Formula; Space group; System; Functional; Remark; Computed band-gap energy [eV]; measured
YAgAl; #189; -; HSE12s; -; 0.00; -
Hf₂TiCrN₄; #65; -; r2SCAN; doubtful; 0.00; -
Rb2NaP; P63/mmc; -; HSE06; -; 0.84; -
Sr₆AsP₂At₃; #12; +1% uniaxial strain along [100]; HSE06; -; 2.22; -
Pb₂Zn₂SSe₃; #8; -; B3PW91; -; 0.80; -
Bi₃SbTe₆; #166; R-3m order with 0% unlike pairs; HSE06; -; 0.68; -
LaScAl2O6; P-3m1; +1.5% uniaxial strain along [11-20]; PBE0; -; 5.86; -
CaMn2As2; P4/nmm; -; PBEsol+SOC; not the ground state; 0.00; -
Cd4OS3; Pmn21; +3% uniaxial strain along [100]; HSE06; -; 1.80; -
MgSbTe₂Cl; #12; -; LDA; -; 1.05; -
L12 FePd₃; -; spins ferromagnetic; vdW-DF-cx; -; 0.00; FePd3 (Pm-3m): band gap 0 eV (a metal, no gap)
C₁₄H₈S₆; #14; -; HSE06+D3(BJ); doubtful: the cell isn't fully relaxed; 1.77; -
FeNi₉Cu₂; #123; +2.4% uniaxial strain along [001]; BLYP; -; 0.00; -
Te₂SbAsCl₂; #8; on the lattice of Te2BiAsCl2; DD-PBE0+SOC; doubtful: the k-points may have missed a band edge, or a crossing of bands; 0.92; -
1T-PdTe₂; -; -; HSE06; -; 0.00; band gap 0 eV (C6, a metal, no gap)
MnCoB₂; #26; at 2 GPa; HSE06; doubtful: the cell isn't fully relaxed; 0.00; -
VSn₂PtSe₈; #156; -; HSE06; -; 0.00; -
CaBrCl; #65; -; PBEsol+SOC; -; 4.65; -
PbSnSe2; P21/m; -; GW (G0W0@HSE06); -; 0.93; -
Ta2IrAl5; C2/m; +3.6% uniaxial strain along [010], other dimensions held; r2SCAN; -; 0.00; -
CdZn5SSe5; P3m1; -; HSE06; -; 2.30; -
CsMg₃ZnNAs₂; #25; -; TPSS; doubtful: the gap is so narrow that the bands may be crossed or inverted; 0.06; -
Ag₇In; #225; -; N12-SX; -; 0.00; -
Cd₂SeO; #115; -; HISS; -; 1.34; -